First-principles data

r²SCAN run on YAuO3 [Pbcm] finished: heat of formation = -2.08 eV atom⁻¹
r²SCAN run on monoclinic K3Cd2SbO6 [C2/m] finished: heat of formation = -1.62 eV atom⁻¹
r2SCAN+U+rVV10 run on triclinic lead chromium tin chloride (PbCrSn2Cl8) [P-1] finished: heat of formation = -1.19 eV atom⁻¹
r²SCAN run on monoclinic Rh-Pt-Bi compound RhPt3Bi4 [P2/m] finished: heat of formation = -0.25 eV atom⁻¹
r²SCAN run on tetragonal ordered In0.5Ga4.5Sn [P4/mmm] finished: heat of formation = 0.16 eV atom⁻¹
r²SCAN run on Hf4AuGaN2 [P-6m2] finished: heat of formation = -1.20 eV atom⁻¹
r²SCAN run on monoclinic cesium lithium hafnium sulfide (Cs2Li2HfS4) [C2/m] finished: heat of formation = -1.65 eV atom⁻¹
r²SCAN run on monoclinic yttrium zirconium nitride (YZr5N4) [C2/m] finished: heat of formation = -1.54 eV atom⁻¹
r²SCAN run on ScAgAlSn [Pmmm] finished: heat of formation = -0.35 eV atom⁻¹
r²SCAN run on FeNi5Zn2 [I4/mmm] finished: heat of formation = -0.16 eV atom⁻¹
r2SCAN+rVV10 run on tetragonal sodium lanthanum selenide (NaLa4Se5) [I4/m] finished: heat of formation = -2.17 eV atom⁻¹
r2SCAN+rVV10 run on triclinic C17H13ClFNO3 [P-1] finished: heat of formation = -0.17 eV atom⁻¹
r²SCAN run on Ir2SnP [P21/c] finished: heat of formation = -0.45 eV atom⁻¹
r2SCAN+rVV10 run on Y6GeAs2Te3 [C2/m] finished: heat of formation = -1.68 eV atom⁻¹
r²SCAN run on tetragonal Ni-Zn compound NiZn8 [I4/mmm] finished: heat of formation = -0.05 eV atom⁻¹
r2SCAN+rVV10 run on monoclinic potassium indium telluride (K2In2Te3) [C2/m] finished: heat of formation = -0.88 eV atom⁻¹